Formula & Space group & Case & Functional & Remark & Result & measured \\
\hline
Al3Ni & Pm-3m & (111) surface, 11.1 Å film & GGA-PBE & - & surface energy γ 0.62 J m-2 & - \\
Ga2SbBi & R3m & (11-20) surface, 4.5 Å film & GGA-PBE & - & mean NN distance 2.682 angstrom; separation of the film's two opposite outermost atomic planes 3.001 angstrom; shortest interatomic contact 2.650 angstrom & - \\
rock-salt PbSe & Fm-3m & - & r²SCAN & - & a-axis length 6.179 angstrom; mass per unit volume 8.059 g/cm3; mean NN distance 3.089 angstrom; shortest interatomic contact 3.089 angstrom & a = 6.147 Å (300 K), density = 8.15 g/cm³ (cubic) \\
SnGe$_2$ & P3m1 & (11$\bar{2}$0) facet, 8.5 Å film, hydrogen-capped & GGA-PBEsol & - & theoretical band-gap energy 0.69 eV & - \\
Co$_2$NiSi$_6$ & I4/mmm & (100) facet, 5.6 Å film & r²SCAN & doubtful: the cells may differ in a second way, such as a distortion that only some of them made, so their differences needn't come from the stated change & surface energy γ 1.83 J m-2 & - \\
Cs$_4$Te$_5$Se & Cm & - & GGA-PBE & - & mean nearest-neighbour (NN) separation for tellurium 2.746 angstrom; mean nearest-neighbour (NN) separation for selenium 2.635 angstrom & - \\
CdI2-type ferrous iodide & - & nanosheet, 3 layers & LDA & - & magnetization M 1.33 Bohr magnetons per atom & - \\
simple cubic germanium & - & - & GGA-PBE & - & a-axis length 2.710 angstrom; mass per unit volume 6.062 g/cm3; mean NN distance 2.710 angstrom; shortest interatomic contact 2.710 angstrom & Ge (diamond, Fd-3m): density = 5.3 g/cm³ (300 K) \\